Simulation summary

With r2SCAN+SOC, we obtain for the point defect Zn_Cu (site 3 of 3) in intermetallic PtCu3Sn4 [P2/m] (16.7% Zn) a mean density of states in a window of roughly ±0.4 eV centred on E_F of 0.368 states/eV per atom.